Formula & Case & Theory & Remark & Result \\
\hline
amorphous In-Ga-Zn oxide (In:Ga:Zn = 1:3:6) & Ga atom (bonded to 4 O at 1.83 to 1.92 Å) (the lower in coupling of 2 such), defect-free, quenched sample 1 & LAK on r2SCAN geometries & such values missed their lab check; a learned potential made the glass & C_Q(⁷¹Ga) 13.0 MHz \\
electron-attachment-induced cleavage of vapor-phase LuH$_2$ into neutral LuH and the atomic hydrogen anion & - & PBE0-D3(BJ)//ωB97X-D3(BJ) & not checked against measurements & 0 K thermochemical threshold energy 1.74 eV \\
unsupported 3-cation-layer HfO$_2$ (011) slab cleaved from the antipolar Pbca phase & indexing cell: 10.0 × 5.2 × 5.0 Å, adsorbates: none & one-shot HSE06 on r2SCAN+rVV10 orbitals and geometries & not checked against measurements; the film left that phase as it relaxed, and what it became depends on the search; the k-mesh can miss a band edge & VBM depth below the mean vacuum level of the two faces 7.91 eV; E$_{vac}$ − E$_{CBM}$ averaged over both faces 2.43 eV; calculated electronic band gap (counting any surface states) 5.48 eV \\
extra Li atom in H-free amorphous silicon oxycarbide with 9% C & in charge state +1, E$_F$ = (E$_{VBM}$ + E$_{CBM}$)/2, averaged over the most favourable site per cell & DFT-r2SCAN & not checked against measurements; the glass is a bond-switching model & dissolution energy relative to bulk Li -1.69 eV; solution energy referenced to the isolated Li atom -3.27 eV \\
α-cristobalite SiO2(101) with 4.9 single silanols per nm² & O atom (in C6H20HfLaN3O2; bonded to 2 H and La; donating an H bond to O) of the adsorbed product of the step La-O-H* + Hf(NMe2)4 → La-O-Hf(NMe2)3* + HNMe2 (earlier: LaCp3 binds at O-H and loses Cp as CpH, then H2O replaces the grafted group's Cp with OH, releasing CpH (twice)), coverage 0.61 per nm² & r2SCAN ΔSCF on r2SCAN+rVV10 geometries & not checked against measurements; the product may have lower forms & initial-state O 1s chemical shift referenced to O bonded to 2 H atoms in the free H$_2$O molecule 1.36 eV \\
amorphous In-Zn oxide (In:Zn = 5:1) & O atom (bonded to 3 In and 1 Zn at 2.03 to 2.18 Å), defect-free, quenched sample 2 & LAK on r2SCAN geometries & such values missed their lab check; a learned potential made the glass & NQCC C_Q for ¹⁷O -1.36 MHz \\
Hf_Ga with added H near the a-Al$_2$O$_3$/a-InGaZnO$_4$ interface & depth in a-InGaZnO$_4$ = 3.8 Å, relative to interface 1 & HISS & one site in one model; one charge is only metastable; the glass itself may hold the carrier; includes a wider rearrangement of the stack; the same calculation in HSE06 missed its lab check & thermodynamic charge-state transition energy (+2/0) measured from the valence band top of amorphous InGaZnO$_4$ 3.91 eV \\
gas-phase reaction Sn(OEt)4 + H2O → Sn(OH)(OEt)3 + EtOH & - & ωB97M-V//PBE0-D3(BJ) & not checked against measurements; the saddle lies below the separated products; the reactants first form a complex; the barrier from the reactants' complex may be much higher & enthalpy of activation at 298 K (one step, relative to separated reactants) -13.4 kJ mol⁻¹; activation Gibbs energy ΔG‡ at 298 K and 1 bar for a single step, with separated reactants as the zero of energy 36 kJ mol⁻¹; activation Gibbs energy ΔG‡ at 500 K and 1 bar for a single step, with separated reactants as the zero of energy 68 kJ mol⁻¹; activation Gibbs energy ΔG‡ at 700 K and 1 bar for a single step, with separated reactants as the zero of energy 100 kJ mol⁻¹ \\
ZrCl$_4$ on unpassivated, bare Ti(0001) & coverage 0.84 per nm², reacted: split into ZrCl2 (on Ti) and 2 × Cl (on Ti), 2 Zr-Cl bonds opened & rev-vdW-DF2 & the same calculation in r2SCAN+rVV10 missed its lab check; the program warned about an electronic state; other products may be lower & reactive adsorption energy relative to the gas-phase molecule (negative = exothermic) -5.50 eV \\
aqueous [La(C2H6O7P2)(H2O)6]⁺ & square antiprismatic, singlet, ligand bound by 2 phosphoryl O, protonated at alcohol O and phosphoryl O ×2; ligand, in any protonation state: 1-hydroxyethane-1,1-diphosphonate & ωB97M-V/SMD//B3LYP-D4 with no outer waters & - & lowest Wiberg bond order from La to the ligand's phosphoryl O 0.37; highest Wiberg bond order from La to the ligand's phosphoryl O 0.39; WBI_min(La–OH2) 0.24; La–H₂O Wiberg bond order (highest value) 0.25 \\
AlAs & Au-on-Al substitution (Au$_{Al}$) & DFT-HSE06 & - & shortest Au–As bond length, q = +1 2.48 Å; off-center displacement of Au (charge state +1) 0.13 Å; shortest Au–As bond length, q = 0 2.48 Å; off-center displacement of Au (charge state 0) 0.20 Å; shortest Au–As bond length, q = -1 2.49 Å; off-center displacement of Au (charge state -1) 0.10 Å \\
low-density amorphous InGaZnO$_4$ (4.75 g/cm³) & O atom (bonded to 1 In and 3 Zn; 3.03 Å from the defect) at an O vacancy holding one H (charge -1; as H on metal; the missing O was bonded to 3 In; nearest metals In at 1.6 Å, In at 1.9 Å, In at 2.1 Å, Zn at 3.0 Å and Zn at 3.3 Å) & DFT-r2SCAN & not checked against measurements; a learned potential made the glass; it may ionize in a larger cell; metals trap two of the electrons, and in HSE06 such forms are almost never as stable as charge +1; without the cell's charged background, about 0.2 eV higher per unit of positive charge; with the core hole its sign may differ & initial-state O 1s core-level shift (CLS) from the mean O binding energy in the defect-free film -0.12 eV; initial-state ΔBE(O 1s) vs. the same atom without the defect -0.33 eV \\